With r2SCAN, we obtain for He trapped at a vacancy of Ti in Ti2AlC [P63/mmc] (He next to 3 Ti, one Al atom moved from its own site to a site of Ti, including the vacancy's formation, He taken from He gas, removed Ti referred to the pure element) (remark: not checked against measurements) a solution energy E<sub>sol</sub> excluding zero-point energy of 5.14 eV and a dissolution energy including zero-point vibrational energy of 5.20 eV. Calculations on the abstraction Zn(C<sub>2</sub>H<sub>5</sub>)<sub>2</sub>(g) + O(g) → Zn(CH<sub>3</sub>CH)(C<sub>2</sub>H<sub>5</sub>)(g) + OH(g) with ωB97X-D3(BJ) yield a d(C-H) for the reacting bond of reactant 1 of 1.11 Å, a Mayer bond order of the reacting C-H bond in the first reactant of 0.94, a q(Zn) (Hirshfeld, reactant 1) of 0.48 e and a Hirshfeld charge of the reaction-site C atom in the first reactant of -0.26 e. With RPBE//r2SCAN+rVV10, we obtain for the reaction F(g) → F(surface) on initially bare Rh(111), after adsorbing 24.1 F per nm² (0.75 nm² cell) (remark: r2SCAN+rVV10 missed its lab check; a rebuilt layer, which a real surface needn't reach; r2SCAN+rVV10's magnetism here may be an artefact) an average reaction energy from zero to this coverage of -2.84 eV. With r2SCAN, we obtain for the hafnium-magnesium pair (Hf<sub>Si</sub>–Mg<sub>Si</sub>) in beta-trisilicon tetranitride [P6<sub>3</sub>/m] (total magnetic moment 1 μB for q = -1 and 0 μB for q = -2) (remark: from an extrapolated curve; such barriers missed their lab check, and real ones can be far lower) a classical thermal barrier for hole capture from the 1D configuration-coordinate model, starting charge state -2 of 0.10 eV and a Marcus barrier for hole capture in charge state -2 of 0.05 eV. Calculations on substitutional Sn at the Si site 5.0 Å below the Si/Ti-terminated TiSi(210) surface (axes b < c < a) with BEEF-vdW on rescaled rev-vdW-DF2 geometries (remark: the same calculation in rev-vdW-DF2 missed its lab check on pure metals) yield a substitution energy E<sub>sub</sub> (Sn from solid α-Sn, Si to solid Si) of 2.15 eV. Calculations on SiH2CH3 adsorbed on Ni/Si-terminated NiSi(111) precovered with 2.6 Si per nm² (1.16 nm² cell) with optB88-vdW//rev-vdW-DF2 (remark: the same calculation in rev-vdW-DF2 missed its lab check on clean surfaces) yield a ΔE<sub>f</sub> (vs. CH<sub>4</sub>(g), SiH<sub>4</sub>(g), H<sub>2</sub>(g)) of -0.51 eV and a weakening of adsorption relative to the clean surface (positive if weaker) of 0.24 eV. With LAK on r2SCAN geometries, we obtain for an O atom (bonded to 2 In and 1 Zn at 1.97 to 2.07 Å) in amorphous In-Zn-O with In:Zn = 1:2 (defect-free, melt-quenched sample 3) (remark: such values missed their lab check; a learned potential made the glass) a C_Q(¹⁷O) of 1.60 MHz. With ωB97M-V//ωB97X-D3(BJ), we obtain for gaseous Ni(CO)3(py) (name: tricarbonyl(pyridine)nickel) (remark: not checked against measurements) an adiabatic electron affinity EA_ad (anion fragments into a weakly bound complex) of 0.56 eV and a negative-ion vertical detachment energy (ion made up of loosely held fragments) of 1.33 eV. With r2SCAN+rVV10, we obtain for one triplet O2 molecule in amorphous TiO2 (at one cell's bottleneck, in a ring of 4 Ti and 4 O atoms, centred 1.95 Å from the nearest atom of the undisturbed glass, closest contact O to Ti 2.26 Å) (remark: a learned potential made the glass; bonds of the glass change; the search can miss sites where the gas takes an electron or reacts; the gas is partly an ion, which semilocal DFT favours; a lower path may be missing) a length of the diffusive jump over the energy barrier of 4.6 Å, a largest net atomic displacement in the glass network on barrier crossing of 0.6 Å, a single-hop migration barrier from the shallower site (coarser settings) of 0.78 eV and a barrier height of that single hop above the lower of its two minima, at coarser numerical settings of 2.27 eV. Calculations on the reaction Al(C<sub>2</sub>H<sub>5</sub>)<sub>3</sub>* + CuCl* → Al(C<sub>2</sub>H<sub>5</sub>)<sub>3</sub>Cl* + Cu* on Al/Cu-terminated θ-CuAl<sub>2</sub>(101) with harmonic transition-state theory on RPBE//rev-vdW-DF2 (remark: the path's real top is probably higher; only an estimate, as no saddle converged) yield a log10 of the forward reaction rate per site in s⁻¹ at unit coverages and 200 °C of 2.4, a log10 of the forward reaction rate per site in s⁻¹ at unit coverages and 300 °C of 4.1, a log10 of the forward reaction rate per site in s⁻¹ at unit coverages and 400 °C of 5.3 and a base-10 logarithm of the per-site reverse rate constant in s⁻¹ at 300 °C and unit coverages of 3.5. Calculations on α-PbO2-type TiO2 with 4 P for Ti and 1 Ti vacancy in 16 formula units (energetically preferred among sampled configurations, mechanically free) with PBEsol (remark: the same calculation in r2SCAN+rVV10 missed its lab check; the rutile cell can't hold a distortion that may lower it; the α-PbO2-type cell is partly reconstructed; these methods wrongly put other TiO2 phases below rutile; the α-PbO2-type cell's phonons weren't tested) yield a total-energy difference (this phase minus rutile) of -54.0 meV per formula unit. With r2SCAN, we obtain for an O atom (bonded to 3 In; 2.87 Å from the defect) at interstitial H (charge +1; as a hydroxyl; nearest metals In at 2.4 Å, Zn at 2.5 Å, Zn at 2.6 Å, In at 2.6 Å and In at 2.6 Å) in amorphous mixed oxide of indium, gallium and zinc in the atomic proportions 3:1:1 (remark: such values missed their lab check; a learned potential made the glass) a C_Q(¹⁷O) of 4.92 MHz and an electric-field-gradient (EFG) asymmetry η of 0.75. With HISS, we obtain for an As dangling bond (backed by one Al, one Ga and one In) with added OH near the interface of Al2O3 on As-terminated In0.5Ga0.5As(001) (1.1 Å into the In0.5Ga0.5As from interface 1, the upper As-terminated (001) face of In0.5Ga0.5As against Al2O3) (remark: one site in one model; shallow levels aren't counted; a lower structure may be missing; the passivant doesn't stay bonded at the defect; the defect moves or rebonds away from this site) a charge state stable throughout the band gap of In<sub>0.5</sub>Ga<sub>0.5</sub>As of 0.00 e. With r2SCAN+rVV10 with HSE06 band edges + a polaron self-interaction correction, we obtain for Au on Mg's site in MgZnSe2 [P-4m2] (an ordered alloy) (remark: such peaks were too low in GaN; this method missed its lab check on levels) a peak photon energy emitted if electron capture by the 0 charge state is radiative of 1.25 eV. Calculations on the cadmium-tin pair (Cd<sub>Ga</sub>–Sn<sub>Ga</sub>) in wurtzite gallium mononitride [P6<sub>3</sub>mc] (net charge +1, electron spin 1/2, roughly Cs local symmetry) with r2SCAN on HSE06 geometries yield a total cadmium spin population of 0.04 electrons, a total gallium spin population of -0.03 electrons, a total nitrogen spin population of 1.00 electrons and a total tin spin population of 0.00 electrons. With PBEsol on r2SCAN geometries, we obtain for yttrium on the silicon site in rhodium monosilicide [Pnma] (rich limits from the elemental reference phases or the onset of spontaneous vacancy formation, neglecting secondary compound phases) (remark: not checked against measurements) an Y impurity formation energy in the Rh-rich limit, referenced to bulk Y of 0.41 eV and an Y impurity formation energy in the Si-rich limit, referenced to bulk Y of 2.18 eV.